Relaxed structures from a DFT study of F on O's site next to Zn on Sn's site in SnO2 (P42/mnm)

They can include metastable forms and reference structures, such as a clean host or a free molecule. Learned potentials proposed many of the starting structures, and made any amorphous part.

A periodic cell (FO79Sn39Zn, net moment 1 μB), relaxed in HSE06:
120
Lattice="9.5091 -4.7546 -6.3757 -4.7546 -9.5091 6.3757 -9.5091 4.7546 -6.3757" pbc="T T T"
O 0.935 -0.935 -11.143
O 1.451 -3.3 -9.585
O -1.416 -1.47 -9.574
O -3.332 1.484 -9.542
O -3.841 -5.67 -7.975
O -0.905 -3.839 -7.975
O 3.822 -3.823 -7.979
Sn -2.357 -2.4 -7.978
Sn 2.358 -2.366 -7.978
O -3.797 -0.937 -7.986
O 0.901 -0.905 -7.986
O -5.646 0.872 -7.956
O -3.298 -8.079 -6.367
O -1.45 -6.201 -6.378
O 3.302 -6.196 -6.376
Sn -4.756 -4.756 -6.375
Sn 0.005 -4.766 -6.376
Sn 4.753 -4.731 -6.376
O -3.289 -3.306 -6.375
O 1.442 -3.284 -6.376
O 6.202 -3.276 -6.376
O -6.191 -1.465 -6.376
O -1.448 -1.468 -6.375
Sn -4.698 -0.051 -6.377
Sn 0.003 -0.008 -6.374
O -8.054 1.467 -6.385
O -3.319 1.469 -6.375
O -0.932 -8.588 -4.777
O 3.841 -8.575 -4.784
Sn -7.138 -7.115 -4.768
Sn -2.408 -7.143 -4.808
Sn 2.388 -7.126 -4.783
Sn 7.156 -7.112 -4.811
O -3.839 -5.665 -4.772
O 0.935 -5.671 -4.777
O 5.682 -5.665 -4.791
O -5.666 -3.821 -4.78
O -0.905 -3.839 -4.777
O 3.823 -3.823 -4.776
Sn -7.125 -2.38 -4.782
Sn -2.359 -2.399 -4.772
Sn 2.361 -2.367 -4.776
O -8.576 -0.922 -4.789
O -3.8 -0.937 -4.767
O 0.903 -0.906 -4.756
O -5.645 0.875 -4.795
Sn -7.062 2.3 -4.789
O -5.725 -8.538 -4.688
O -1.469 -10.963 -3.209
Sn -0.002 -9.5 -3.189
Sn 4.76 -9.497 -3.193
Sn -4.835 -9.43 -3.153
O -3.293 -8.086 -3.194
O 1.458 -8.049 -3.191
O 6.23 -8.048 -3.207
O -6.238 -6.164 -3.167
O -1.466 -6.226 -3.2
O 3.308 -6.209 -3.186
Sn -0.004 -4.774 -3.185
Sn 4.774 -4.765 -3.2
Sn -9.515 -4.742 -3.186
Sn -4.748 -4.738 -3.18
O -8.053 -3.292 -3.186
O -3.278 -3.289 -3.164
O 1.46 -3.303 -3.169
O -10.978 -1.474 -3.174
O -6.2 -1.454 -3.19
O -1.421 -1.461 -3.183
Sn -9.517 -0.023 -3.191
Sn -4.734 -0.013 -3.175
O -3.319 1.474 -3.203
F 0.964 -0.964 -1.697
Sn 2.382 -11.883 -1.602
O 0.911 -10.431 -1.599
O -0.925 -8.589 -1.595
O 3.843 -8.577 -1.596
Sn -7.154 -7.099 -1.585
Sn -2.38 -7.137 -1.599
Sn 2.384 -7.135 -1.594
O -8.616 -5.664 -1.584
O -3.843 -5.692 -1.596
O 0.931 -5.68 -1.589
O -10.439 -3.829 -1.599
O -5.668 -3.818 -1.589
O -0.914 -3.847 -1.598
Sn 2.448 -2.453 -1.596
Sn -11.925 -2.401 -1.566
Sn -7.123 -2.372 -1.593
Sn -2.339 -2.35 -1.563
O -8.573 -0.915 -1.599
O -3.822 -0.909 -1.583
O -5.706 -8.559 -1.547
Zn 4.523 -14.031 0.023
O -1.478 -10.954 -0.002
O 3.287 -10.95 0
Sn -0.003 -9.511 -0.002
O -3.298 -8.06 0
O 1.458 -8.056 0
O -10.99 -6.21 -0.008
O -6.235 -6.174 0.001
O -1.458 -6.219 0
Sn -4.748 -4.75 0
Sn -0.009 -4.761 -0.002
Sn -9.528 -4.727 0
O -8.055 -3.287 0.001
O -3.295 -3.312 -0.002
O -1.409 -1.47 0.009
O -5.705 -8.56 1.549
O 0.906 -10.425 1.599
O -0.928 -8.59 1.593
Sn -7.154 -7.102 1.587
Sn -2.382 -7.136 1.6
O -8.617 -5.67 1.584
O -3.841 -5.689 1.595
O -0.912 -3.846 1.596
O -1.462 -10.969 3.206
Sn -4.833 -9.432 3.155
O -3.303 -8.081 3.189
O -6.23 -6.178 3.172
O -5.699 -8.564 4.712

A periodic cell (FO79Sn39Zn, charge -1), relaxed in HSE06:
120
Lattice="9.5091 -4.7546 -6.3757 -4.7546 -9.5091 6.3757 -9.5091 4.7546 -6.3757" pbc="T T T"
O 0.918 -0.922 -11.133
O 1.463 -3.324 -9.558
O -1.463 -1.464 -9.553
Sn 0.001 -0.003 -9.607
O -3.338 1.483 -9.546
O -3.832 -5.66 -7.978
O -0.92 -3.839 -7.971
O 3.818 -3.825 -7.962
Sn -2.377 -2.389 -7.978
Sn 2.364 -2.373 -7.973
O -3.827 -0.933 -7.964
O 0.918 -0.924 -7.974
O -5.655 0.873 -7.971
O -3.286 -8.054 -6.389
O -1.443 -6.199 -6.37
O 3.3 -6.202 -6.374
Sn -4.755 -4.76 -6.375
Sn -0.004 -4.759 -6.374
Sn 4.758 -4.74 -6.377
O -3.298 -3.3 -6.372
O 1.442 -3.29 -6.368
O 6.196 -3.279 -6.378
O -6.208 -1.455 -6.376
O -1.459 -1.46 -6.375
Sn -4.74 -0.011 -6.362
Sn 0 -0.003 -6.398
O -8.056 1.46 -6.406
O -3.31 1.466 -6.38
Zn -4.873 -9.39 -6.286
O -0.916 -8.594 -4.777
O 3.825 -8.59 -4.785
Sn -2.412 -7.167 -4.806
Sn -7.119 -7.137 -4.771
Sn 2.378 -7.13 -4.784
Sn 7.173 -7.105 -4.81
O -3.834 -5.663 -4.775
O 0.934 -5.666 -4.777
O 5.676 -5.673 -4.792
O -5.667 -3.817 -4.782
O -0.913 -3.824 -4.778
O 3.82 -3.831 -4.775
Sn -7.131 -2.376 -4.784
Sn -2.374 -2.379 -4.775
Sn 2.358 -2.367 -4.776
O -8.59 -0.929 -4.791
O -3.831 -0.917 -4.769
O 0.898 -0.9 -4.762
O -5.698 0.939 -4.798
Sn -7.185 2.425 -4.785
O -5.719 -8.541 -4.694
O -1.439 -10.979 -3.18
Sn 0 -9.515 -3.184
Sn 4.762 -9.498 -3.195
O -3.29 -8.052 -3.175
O 1.456 -8.054 -3.189
O 6.215 -8.047 -3.212
O -6.238 -6.159 -3.171
O -1.457 -6.223 -3.206
O 3.305 -6.214 -3.189
Sn -9.5 -4.757 -3.187
Sn -0.014 -4.767 -3.188
Sn 4.778 -4.773 -3.199
Sn -4.749 -4.743 -3.185
O -8.049 -3.296 -3.188
O -3.289 -3.284 -3.174
O 1.454 -3.301 -3.173
O -10.973 -1.469 -3.177
O -1.433 -1.453 -3.189
O -6.217 -1.444 -3.192
Sn -9.511 -0.012 -3.188
Sn -4.777 0.029 -3.193
O -3.311 1.471 -3.203
F 0.969 -0.97 -1.711
Sn 2.408 -11.91 -1.595
O 0.935 -10.438 -1.597
O -5.676 -8.587 -1.599
O -0.912 -8.59 -1.588
O 3.84 -8.577 -1.596
Sn -7.125 -7.131 -1.598
Sn -2.374 -7.132 -1.602
Sn 2.38 -7.135 -1.595
O -8.594 -5.676 -1.586
O -3.834 -5.678 -1.595
O 0.926 -5.68 -1.595
O -10.423 -3.827 -1.608
O -5.67 -3.817 -1.593
O -0.931 -3.847 -1.603
Sn 2.448 -2.455 -1.596
Sn -11.912 -2.393 -1.57
Sn -7.126 -2.372 -1.593
Sn -2.366 -2.345 -1.571
O -8.582 -0.922 -1.592
O -3.851 -0.904 -1.608
O -1.468 -10.961 0.007
O 3.289 -10.946 -0.002
Sn 0.011 -9.524 -0.003
O -3.293 -8.058 -0.001
O 1.461 -8.059 -0.001
O -10.977 -6.212 -0.032
O -6.219 -6.191 -0.007
O -1.454 -6.216 -0.002
Sn -4.747 -4.751 -0.001
Sn -9.526 -4.742 -0.007
Sn -0.007 -4.75 -0.006
O -8.056 -3.293 -0.002
O -3.309 -3.309 0.003
O -1.45 -1.472 -0.015
O -5.704 -8.559 1.542
O 0.922 -10.435 1.597
O -0.916 -8.596 1.593
Sn -7.15 -7.103 1.583
Sn -2.373 -7.14 1.597
O -8.599 -5.666 1.582
O -3.837 -5.691 1.593
O -0.916 -3.85 1.596
O -1.459 -10.972 3.201
Sn -4.838 -9.425 3.157
O -3.297 -8.077 3.186
O -6.213 -6.196 3.175
O -5.672 -8.59 4.747

A periodic cell (FO79Sn39Zn, net moment 1 μB), relaxed in DD-r2SCAN (24.3% exact exchange):
120
Lattice="9.4416 -4.7208 -6.343 -4.7208 -9.4416 6.343 -9.4416 4.7208 -6.343" pbc="T T T"
O 0.928 -0.931 -11.084
O 1.435 -3.278 -9.535
O -1.406 -1.459 -9.522
O -3.312 1.472 -9.491
O -3.814 -5.632 -7.933
O -0.904 -3.811 -7.931
O 3.79 -3.795 -7.937
Sn -2.343 -2.383 -7.936
Sn 2.337 -2.35 -7.936
O -3.771 -0.931 -7.944
O 0.893 -0.901 -7.944
O -5.613 0.869 -7.913
O -3.281 -8.029 -6.333
O -1.442 -6.158 -6.343
O 3.278 -6.15 -6.341
Sn -4.725 -4.722 -6.341
Sn 0.002 -4.734 -6.342
Sn 4.716 -4.698 -6.342
O -3.27 -3.284 -6.341
O 1.426 -3.264 -6.342
O 6.151 -3.254 -6.341
O -6.148 -1.453 -6.342
O -1.439 -1.456 -6.34
Sn -4.667 -0.051 -6.343
Sn 0 -0.008 -6.338
O -8.004 1.457 -6.349
O -3.299 1.457 -6.34
O -0.931 -8.526 -4.75
O 3.81 -8.512 -4.758
Sn -2.396 -7.095 -4.781
Sn 2.368 -7.076 -4.757
Sn 7.104 -7.059 -4.785
O 0.928 -5.633 -4.751
O 5.641 -5.626 -4.764
O -5.63 -3.792 -4.754
O -0.904 -3.811 -4.751
Sn -7.078 -2.363 -4.756
O -8.516 -0.916 -4.763
O -5.609 0.87 -4.769
Sn -7.015 2.282 -4.763
O -5.688 -8.477 -4.663
Sn -7.091 -7.064 -4.742
O -3.813 -5.627 -4.746
O 3.79 -3.794 -4.748
Sn -2.345 -2.383 -4.745
Sn 2.341 -2.351 -4.75
O -3.774 -0.932 -4.741
O 0.896 -0.902 -4.729
O -1.46 -10.884 -3.191
Sn -0.005 -9.433 -3.171
Sn 4.724 -9.429 -3.175
O -3.274 -8.032 -3.175
O 1.443 -7.994 -3.172
O 6.181 -7.992 -3.19
O -1.457 -6.181 -3.182
O 3.284 -6.163 -3.168
Sn -9.451 -4.708 -3.168
Sn -4.717 -4.704 -3.162
Sn -0.008 -4.741 -3.167
Sn 4.736 -4.73 -3.181
O -8 -3.271 -3.168
O -10.901 -1.462 -3.155
O -1.41 -1.451 -3.165
O -6.157 -1.443 -3.171
Sn -9.453 -0.023 -3.173
Sn -4.702 -0.014 -3.157
O -3.3 1.462 -3.185
Sn -4.805 -9.362 -3.134
O -6.194 -6.119 -3.149
O -3.259 -3.267 -3.145
O 1.441 -3.279 -3.15
F 0.953 -0.956 -1.682
Sn 2.362 -11.798 -1.592
O 0.903 -10.359 -1.589
O -0.923 -8.527 -1.585
O 3.812 -8.514 -1.586
Sn -2.366 -7.086 -1.589
Sn 2.364 -7.084 -1.584
Sn -7.106 -7.048 -1.575
O -3.816 -5.653 -1.585
O -8.557 -5.626 -1.573
O 0.924 -5.64 -1.579
O -10.37 -3.799 -1.589
O -5.632 -3.79 -1.579
O -0.913 -3.819 -1.588
Sn -11.845 -2.386 -1.556
Sn -7.075 -2.355 -1.583
Sn 2.423 -2.432 -1.585
Sn -2.324 -2.332 -1.553
O -8.513 -0.911 -1.589
O -3.795 -0.904 -1.572
O -5.671 -8.495 -1.536
Zn 4.492 -13.936 0.022
O -1.469 -10.875 0
O 3.262 -10.869 0.002
Sn -0.006 -9.444 0
O -3.279 -8.005 0.002
O 1.443 -8.001 0.002
O -10.915 -6.163 -0.006
O -1.448 -6.173 0.002
O -6.191 -6.128 0.004
Sn -9.464 -4.694 0.002
Sn -4.716 -4.716 0.002
Sn -0.012 -4.726 0
O -8.003 -3.266 0.003
O -3.275 -3.288 0
O -1.395 -1.456 0.01
O -5.668 -8.498 1.545
O 0.898 -10.354 1.593
O -0.926 -8.527 1.586
Sn -7.104 -7.052 1.581
Sn -2.367 -7.085 1.593
O -3.814 -5.65 1.588
O -8.558 -5.632 1.577
O -0.911 -3.816 1.59
Sn -4.8 -9.368 3.143
O -1.456 -10.887 3.193
O -3.282 -8.027 3.174
O -6.186 -6.132 3.158
O -5.664 -8.502 4.689

A periodic cell (FO79Sn39Zn, charge -1), relaxed in DD-r2SCAN (24.3% exact exchange):
120
Lattice="9.4416 -4.7208 -6.343 -4.7208 -9.4416 6.343 -9.4416 4.7208 -6.343" pbc="T T T"
O 0.914 -0.92 -11.073
Sn 0 -0.004 -9.557
O 1.451 -3.305 -9.508
O -1.451 -1.452 -9.501
O -3.317 1.47 -9.496
O -3.804 -5.624 -7.937
O -0.917 -3.812 -7.928
O 3.788 -3.798 -7.92
Sn -2.361 -2.373 -7.936
Sn 2.347 -2.358 -7.931
O -3.799 -0.929 -7.922
O 0.913 -0.92 -7.932
O -5.618 0.869 -7.93
O -3.266 -8.005 -6.357
Sn 0 -0.004 -6.363
O -8.003 1.447 -6.373
Zn -4.833 -9.33 -6.254
O -1.434 -6.158 -6.336
O 3.278 -6.158 -6.34
Sn -4.721 -4.727 -6.341
Sn -0.005 -4.728 -6.34
Sn 4.724 -4.708 -6.343
O -3.277 -3.28 -6.338
O 1.429 -3.27 -6.335
O 6.148 -3.258 -6.344
O -6.162 -1.444 -6.342
O -1.447 -1.449 -6.341
Sn -4.707 -0.011 -6.329
O -3.289 1.453 -6.346
O -0.912 -8.532 -4.751
O 3.797 -8.527 -4.76
Sn -2.398 -7.121 -4.78
Sn 2.361 -7.081 -4.758
Sn 7.125 -7.052 -4.784
O 0.929 -5.629 -4.751
O 5.638 -5.635 -4.766
O -5.628 -3.788 -4.756
O -0.91 -3.798 -4.753
Sn -7.081 -2.36 -4.758
Sn 2.34 -2.351 -4.75
O -8.528 -0.925 -4.765
O -5.66 0.933 -4.773
Sn -7.132 2.403 -4.76
O -5.68 -8.48 -4.67
Sn -7.069 -7.087 -4.747
O -3.806 -5.627 -4.75
O 3.79 -3.803 -4.749
Sn -2.358 -2.363 -4.75
O -3.802 -0.913 -4.743
O 0.894 -0.897 -4.736
O -1.426 -10.902 -3.163
Sn 0 -9.449 -3.166
Sn 4.728 -9.431 -3.177
O -3.269 -7.998 -3.156
O 1.444 -8 -3.171
O 6.169 -7.992 -3.195
O -1.446 -6.179 -3.19
O 3.283 -6.17 -3.172
O -6.192 -6.114 -3.154
Sn -9.433 -4.725 -3.169
Sn -4.715 -4.71 -3.167
Sn -0.015 -4.735 -3.171
Sn 4.743 -4.739 -3.181
O -7.993 -3.276 -3.171
O -3.268 -3.263 -3.156
O 1.438 -3.278 -3.155
O -10.893 -1.459 -3.159
O -6.171 -1.432 -3.175
O -1.42 -1.444 -3.172
Sn -9.445 -0.014 -3.17
Sn -4.743 0.028 -3.175
O -3.29 1.458 -3.186
F 0.961 -0.963 -1.698
Sn 2.39 -11.826 -1.585
O 0.93 -10.367 -1.588
O -5.638 -8.524 -1.589
O -0.908 -8.528 -1.579
O 3.812 -8.515 -1.587
Sn -7.075 -7.081 -1.589
Sn -2.357 -7.083 -1.592
Sn 2.363 -7.085 -1.586
O -8.532 -5.638 -1.577
O -3.804 -5.64 -1.585
O 0.92 -5.643 -1.586
O -10.351 -3.799 -1.599
O -5.631 -3.789 -1.583
O -0.927 -3.82 -1.594
Sn -11.829 -2.379 -1.561
Sn -7.076 -2.356 -1.584
Sn 2.426 -2.435 -1.587
Sn -2.347 -2.328 -1.561
O -8.52 -0.919 -1.582
O -3.82 -0.901 -1.598
O -1.456 -10.883 0.008
O 3.265 -10.866 -0.001
Sn 0.01 -9.458 -0.002
O -3.271 -8.004 0.001
O 1.448 -8.005 0.001
O -10.898 -6.166 -0.031
O -1.442 -6.171 0
O -6.172 -6.146 -0.006
Sn -9.459 -4.709 -0.006
Sn -4.713 -4.717 0
Sn -0.008 -4.717 -0.005
O -8.001 -3.272 -0.001
O -3.285 -3.286 0.005
O -1.433 -1.458 -0.015
O -5.664 -8.498 1.536
O 0.916 -10.364 1.591
O -0.911 -8.534 1.586
Sn -7.098 -7.054 1.577
Sn -2.356 -7.09 1.59
O -3.808 -5.654 1.586
O -8.536 -5.628 1.575
O -0.912 -3.822 1.59
Sn -4.801 -9.361 3.144
O -1.45 -10.891 3.186
O -3.274 -8.025 3.17
O -6.167 -6.15 3.16
O -5.634 -8.528 4.723

A periodic cell (FO79Sn39Zn, net moment 1 μB), relaxed in HSEsol:
120
Lattice="9.4363 -4.7181 -6.3447 -4.7181 -9.4363 6.3447 -9.4363 4.7181 -6.3447" pbc="T T T"
O 0.922 -0.925 -11.095
O 1.433 -3.273 -9.537
O -1.406 -1.461 -9.525
O -3.309 1.472 -9.494
O -3.813 -5.629 -7.934
O -0.903 -3.81 -7.933
O 3.788 -3.793 -7.939
Sn -2.343 -2.382 -7.937
Sn 2.336 -2.349 -7.937
O -3.77 -0.929 -7.945
O 0.892 -0.9 -7.946
O -5.608 0.867 -7.916
O -8 1.458 -6.352
O -3.28 -8.028 -6.334
O -1.443 -6.156 -6.345
O 3.275 -6.147 -6.343
Sn -4.723 -4.72 -6.342
Sn 0.002 -4.731 -6.343
Sn 4.713 -4.694 -6.343
O -3.268 -3.281 -6.342
O 1.426 -3.261 -6.343
O 6.148 -3.25 -6.342
O -6.146 -1.453 -6.343
O -1.439 -1.456 -6.342
Sn -4.666 -0.049 -6.343
Sn 0 -0.009 -6.341
O -3.297 1.458 -6.342
O -0.927 -8.52 -4.752
O 3.809 -8.509 -4.759
Sn -2.395 -7.092 -4.782
Sn 2.367 -7.072 -4.758
Sn 7.101 -7.056 -4.786
O 0.926 -5.629 -4.752
O 5.638 -5.622 -4.766
O -5.625 -3.79 -4.754
O -0.902 -3.809 -4.752
Sn -7.074 -2.361 -4.757
Sn 2.339 -2.349 -4.751
O -8.513 -0.915 -4.764
O -5.608 0.872 -4.77
Sn -7.017 2.287 -4.765
O -5.683 -8.474 -4.669
Sn -7.086 -7.061 -4.743
O -3.811 -5.623 -4.747
O 3.789 -3.793 -4.75
Sn -2.344 -2.381 -4.746
O -3.774 -0.929 -4.742
O 0.894 -0.9 -4.731
O -1.463 -10.876 -3.192
Sn -0.005 -9.427 -3.171
Sn 4.722 -9.424 -3.175
O -3.27 -8.027 -3.177
O 1.444 -7.989 -3.173
O 6.178 -7.986 -3.191
O -1.457 -6.178 -3.183
O 3.281 -6.16 -3.169
O -6.191 -6.115 -3.15
Sn -9.445 -4.706 -3.169
Sn -4.714 -4.701 -3.163
Sn -0.008 -4.738 -3.168
Sn 4.734 -4.728 -3.182
O -7.994 -3.268 -3.169
O 1.441 -3.277 -3.151
O -10.897 -1.463 -3.155
O -1.411 -1.451 -3.166
O -6.155 -1.442 -3.172
Sn -9.448 -0.024 -3.174
Sn -4.701 -0.012 -3.158
O -3.296 1.462 -3.185
Sn -4.799 -9.36 -3.139
O -3.256 -3.263 -3.145
F 0.951 -0.954 -1.682
Sn 2.363 -11.793 -1.592
O 0.902 -10.354 -1.59
O -0.921 -8.523 -1.585
O 3.811 -8.51 -1.587
Sn -2.364 -7.082 -1.589
Sn 2.363 -7.08 -1.584
Sn -7.101 -7.045 -1.576
O -8.553 -5.623 -1.574
O -3.815 -5.65 -1.586
O 0.922 -5.636 -1.579
O -10.363 -3.798 -1.589
O -5.627 -3.788 -1.579
O -0.912 -3.818 -1.588
Sn -11.839 -2.386 -1.556
Sn -7.071 -2.354 -1.583
Sn 2.422 -2.431 -1.586
Sn -2.322 -2.329 -1.553
O -8.509 -0.909 -1.589
O -3.794 -0.901 -1.573
O -5.665 -8.493 -1.539
Zn 4.491 -13.929 0.026
O -1.469 -10.869 0
O 3.259 -10.863 0.002
Sn -0.005 -9.439 0
O -3.276 -8 0.002
O 1.444 -7.996 0.002
O -10.91 -6.159 -0.007
O -1.448 -6.171 0.002
O -6.188 -6.125 0.003
Sn -9.458 -4.691 0.001
Sn -4.713 -4.714 0.002
Sn -0.012 -4.724 0
O -7.997 -3.263 0.003
O -3.271 -3.284 -0.001
O -1.391 -1.455 0.012
O -5.665 -8.494 1.544
O 0.897 -10.347 1.593
O -0.924 -8.524 1.587
Sn -2.366 -7.082 1.594
Sn -7.101 -7.048 1.581
O -8.554 -5.628 1.578
O -3.813 -5.646 1.589
O -0.912 -3.817 1.59
Sn -4.798 -9.361 3.144
O -1.456 -10.882 3.192
O -3.279 -8.022 3.176
O -6.183 -6.131 3.16
O -5.657 -8.501 4.697

A periodic cell (FO79Sn39Zn, charge -1), relaxed in HSEsol:
120
Lattice="9.4363 -4.7181 -6.3447 -4.7181 -9.4363 6.3447 -9.4363 4.7181 -6.3447" pbc="T T T"
O 0.91 -0.916 -11.083
Sn 0 -0.004 -9.56
O 1.451 -3.301 -9.512
O -1.451 -1.452 -9.504
O -3.314 1.471 -9.499
O -3.802 -5.619 -7.938
O -0.915 -3.811 -7.931
O 3.787 -3.796 -7.922
Sn -2.36 -2.372 -7.938
Sn 2.345 -2.357 -7.933
O -3.798 -0.927 -7.924
O 0.911 -0.919 -7.935
O -5.614 0.866 -7.932
O -3.266 -8.002 -6.358
Sn 0 -0.004 -6.365
O -7.996 1.446 -6.374
Zn -4.834 -9.321 -6.255
O -1.434 -6.156 -6.337
O 3.275 -6.155 -6.342
Sn -4.719 -4.724 -6.343
Sn -0.005 -4.725 -6.341
Sn 4.721 -4.705 -6.345
O -3.274 -3.276 -6.34
O 1.428 -3.267 -6.337
O 6.145 -3.254 -6.345
O -6.16 -1.444 -6.344
O -1.447 -1.449 -6.342
Sn -4.705 -0.011 -6.33
O -3.286 1.453 -6.348
O -0.911 -8.529 -4.753
O 3.795 -8.524 -4.761
Sn -2.397 -7.118 -4.782
Sn 2.359 -7.077 -4.759
Sn 7.122 -7.047 -4.786
O -3.804 -5.623 -4.751
O 0.928 -5.625 -4.753
O 5.634 -5.631 -4.767
O -5.624 -3.787 -4.757
O -0.908 -3.796 -4.754
O 3.788 -3.802 -4.75
Sn -7.077 -2.359 -4.759
Sn -2.356 -2.361 -4.751
Sn 2.339 -2.35 -4.751
O -8.525 -0.924 -4.766
O -5.657 0.932 -4.774
Sn -7.13 2.403 -4.761
O -5.675 -8.477 -4.674
Sn -7.065 -7.083 -4.748
O -3.801 -0.911 -4.744
O 0.892 -0.895 -4.737
O -1.427 -10.897 -3.164
Sn 0 -9.444 -3.167
Sn 4.726 -9.426 -3.178
O -3.267 -7.994 -3.157
O 1.444 -7.994 -3.172
O 6.167 -7.986 -3.197
O -1.447 -6.178 -3.191
O 3.281 -6.167 -3.173
O -6.19 -6.111 -3.155
Sn -9.427 -4.722 -3.17
Sn -4.712 -4.707 -3.168
Sn -0.015 -4.733 -3.172
Sn 4.74 -4.737 -3.182
O -7.988 -3.273 -3.171
O -3.265 -3.26 -3.157
O 1.438 -3.276 -3.156
O -10.889 -1.459 -3.16
O -6.169 -1.432 -3.176
O -1.42 -1.444 -3.173
Sn -9.439 -0.014 -3.171
Sn -4.741 0.028 -3.176
O -3.285 1.457 -3.186
F 0.959 -0.962 -1.696
Sn 2.39 -11.821 -1.586
O 0.929 -10.361 -1.589
O -5.633 -8.521 -1.59
O -0.906 -8.524 -1.579
O 3.811 -8.511 -1.587
Sn -7.07 -7.077 -1.589
Sn -2.355 -7.079 -1.593
Sn 2.362 -7.081 -1.586
O -8.528 -5.635 -1.577
O -3.803 -5.636 -1.586
O 0.918 -5.639 -1.586
O -10.344 -3.798 -1.599
O -5.626 -3.787 -1.583
O -0.927 -3.819 -1.594
Sn -11.823 -2.378 -1.561
Sn -7.072 -2.355 -1.584
Sn 2.425 -2.434 -1.588
Sn -2.346 -2.326 -1.561
O -8.516 -0.917 -1.583
O -3.82 -0.899 -1.599
O -1.457 -10.877 0.008
O 3.261 -10.86 0
Sn 0.011 -9.453 -0.002
O -3.268 -7.998 0
O 1.449 -8 0
O -10.892 -6.165 -0.031
O -1.442 -6.169 0
O -6.17 -6.143 -0.006
Sn -9.454 -4.707 -0.006
Sn -4.71 -4.715 0
Sn -0.008 -4.714 -0.005
O -7.996 -3.27 -0.001
O -3.282 -3.282 0.005
O -1.43 -1.456 -0.015
O -5.66 -8.494 1.536
O 0.915 -10.358 1.591
O -0.909 -8.53 1.586
Sn -2.354 -7.087 1.59
Sn -7.094 -7.05 1.577
O -3.807 -5.65 1.587
O -8.532 -5.624 1.576
O -0.911 -3.821 1.59
Sn -4.8 -9.355 3.145
O -1.45 -10.886 3.187
O -3.271 -8.02 3.171
O -6.163 -6.149 3.161
O -5.627 -8.526 4.731
